Formula & System & Functional & Remark & Result \\
\hline
the gas-phase reaction HN(CH3)2 + Si(O)(OSiH3)3 → CH3NHCH2 + Si(OH)(OSiH3)3 & second reactant: a molecular model of a non-bridging oxygen, which is an Si-O radical; surface modeled: silica & ωB97X-D3(BJ) & - & newly formed O–H bond distance in product 2 0.96 angstrom; O–H Mayer bond order in the second product (new bond) 0.93; Hirshfeld atomic charge of oxygen at the reaction centre in the second product -0.31 e \\
gas-phase oxidative addition Mo(CH2CHCH2)Cp(CO) + H2O → MoH(CH2CHCH2)Cp(OH)(CO) & - & ωB97X-D3(BJ) & - & r(O···H) in the product (cleaved bond) 2.43 angstrom; residual O···H Mayer bond order in the product after cleavage of that bond 0.00; product Mo-O bond length (bond formed by the reaction) 2.06 angstrom; Mayer bond index for the Mo-O bond formed in the product 0.84; product Mo-H bond length (bond formed by the reaction) 1.69 angstrom; Mayer bond index for the Mo-H bond formed in the product 0.89 \\
gas-phase oxidative addition Ru(C2H5)Cp(CO) + CH3OH → RuH(C2H5)(CH3O)Cp(CO) & - & ωB97X-D3(BJ) & a species has a lower, rearranged form & r(O···H) in the product (cleaved bond) 2.24 angstrom; residual O···H Mayer bond order in the product after cleavage of that bond 0.02; product Ru-O bond length (bond formed by the reaction) 2.02 angstrom; Mayer bond index for the Ru-O bond formed in the product 0.73; product Ru-H bond length (bond formed by the reaction) 1.58 angstrom; Mayer bond index for the Ru-H bond formed in the product 0.78 \\
gas-phase activation of H$_{2}$O by Ir(acac) to give the oxidative addition product IrH(acac)(OH) & acac: acetylacetonate & ωB97X-D3(BJ) & - & r(O···H) in the product (cleaved bond) 2.48 angstrom; residual O···H Mayer bond order in the product after cleavage of that bond 0.03; product Ir-O bond length (bond formed by the reaction) 1.89 angstrom; Mayer bond index for the Ir-O bond formed in the product 1.07; product Ir-H bond length (bond formed by the reaction) 1.53 angstrom; Mayer bond index for the Ir-H bond formed in the product 1.00 \\
the transition state of the gas-phase oxidative addition PtCl2(CO) + CH3OH → PtH(CH3O)Cl2(CO) & singlet path & ωB97X-D3(BJ) & - & interatomic distance R(O-H) of the cleaving bond 2.49 angstrom; Mayer bond order of the breaking O–H bond 0.03; bond-forming Pt···O distance 1.93 angstrom; Mayer bond order between the bond-forming Pt and O atoms 0.77; bond-forming Pt···H distance 1.57 angstrom; Mayer bond order between the bond-forming Pt and H atoms 0.69 \\
transition state of the gas-phase oxidative addition CoCp(CO) + CH3OH → CoH(CH3O)Cp(CO) & reaction path with 2S+1 = 1 & ωB97X-D3(BJ) & - & interatomic distance R(O-H) of the cleaving bond 1.47 angstrom; Mayer bond order of the breaking O–H bond 0.23; bond-forming Co···O distance 1.90 angstrom; Mayer bond order between the bond-forming Co and O atoms 0.66; bond-forming Co···H distance 1.46 angstrom; Mayer bond order between the bond-forming Co and H atoms 0.65 \\
gas-phase H$_{2}$O activation by RhCl(CO) through oxidative addition to yield RhH(OH)Cl(CO) & - & ωB97X-D3(BJ) & - & r(O···H) in the product (cleaved bond) 2.54 angstrom; residual O···H Mayer bond order in the product after cleavage of that bond 0.00; product Rh-O bond length (bond formed by the reaction) 1.91 angstrom; Mayer bond index for the Rh-O bond formed in the product 0.87; product Rh-H bond length (bond formed by the reaction) 1.50 angstrom; Mayer bond index for the Rh-H bond formed in the product 0.91 \\
the transition state of the gas-phase oxidative addition Ru(CO)4 + H2O → RuH(OH)(CO)4 & singlet path & ωB97X-D3(BJ) & - & interatomic distance R(O-H) of the cleaving bond 1.43 angstrom; Mayer bond order of the breaking O–H bond 0.28; bond-forming Ru···O distance 2.15 angstrom; Mayer bond order between the bond-forming Ru and O atoms 0.50; bond-forming Ru···H distance 1.67 angstrom; Mayer bond order between the bond-forming Ru and H atoms 0.60 \\
the gas-phase oxidative addition Rh(acac)(CO) + H2O → RhH(acac)(OH)(CO) & acac: acetylacetonate & ωB97X-D3(BJ) & - & r(O···H) in the product (cleaved bond) 2.62 angstrom; residual O···H Mayer bond order in the product after cleavage of that bond 0.00; product Rh-O bond length (bond formed by the reaction) 1.94 angstrom; Mayer bond index for the Rh-O bond formed in the product 0.96; product Rh-H bond length (bond formed by the reaction) 1.49 angstrom; Mayer bond index for the Rh-H bond formed in the product 0.98 \\